Computed values

With r2SCAN+D4, we obtain for PtICl (Pc, No. 7) a calculated energy band gap of 1.06 eV.
Calculations on kesterite Cu2ZnGeTe4 with HSE06 with spin-orbit coupling yield a calculated energy band gap of 0.48 eV.
With r2SCAN+U, we obtain for sodium cobalt fluoride (Na3CoF6) (P2_1/c, No. 14) a calculated energy band gap of 2.54 eV.
Calculations on CsCaCl3 (P63/mmc) with r2SCAN+rVV10 yield a calculated energy band gap of 5.52 eV.
Calculations on strontium holmium oxide (Sr3Ho4O9) (R32, No. 155) with r²SCAN (remark: 4f levels left out) yield a calculated energy band gap of 3.90 eV.
Calculations on silver niobium selenide (AgNbSe2) (P6_3mc, No. 186) with HSE yield a calculated energy band gap of 0.23 eV.
With HSE, we obtain for Ca3SiH2 (Cmcm, No. 63) a calculated energy band gap of 0.80 eV.
With GGA-PBE, we obtain for lutetium cobalt aluminum silicide (Lu3CoAl3Si2) (P-62m, No. 189) a calculated energy band gap of 0.00 eV.
With GW (G₀W₀@r2SCAN), we obtain for rubidium oxide (Rb2O) (P4_2/mnm, No. 136) a calculated energy band gap of 1.60 eV.
Calculations on barium lead vanadium oxide (Ba3Pb3V4O16) (P1, No. 1) with r²SCAN yield a calculated energy band gap of 3.57 eV.
Calculations on MgGeAs2 (I-42d) with r2SCANh yield a calculated energy band gap of 1.72 eV.
With GGA-PBE, we obtain for silver niobium sulfide (AgNbS2) (P6_3/mmc, No. 194) a calculated energy band gap of 0.00 eV.